First-principles data

crystal & space group & theory & result \\
\hline
scandium monoxide & No. 59 & r2SCAN & net magnetic moment 0.00 μB per atom \\
kusachiite (copper bismuth oxide) & - & r2SCAN+U & shear modulus 28 GPa; Young's modulus 72 GPa \\